ordered Mg0.75Zn0.25Se (Amm2, No. 38) | HSE06 hybrid DFT (remark: doubtful: it includes the strain energy of another functional's geometry) | mixing enthalpy with respect to P42/mnm MgSe and P42/mnm ZnSe: 8.376 meV/atom